First-principles data

Compound  Symmetry  Case  Method  Remark  (+1/−1) CTL above the VBM [eV]  (+1/−1) CTL below the CBM [eV]
monoclinic ordered Hf0.5Zr0.5O2  P21, no. 4  H_i  DD-RSH-CAM  further charges may be stable  4.71  2.03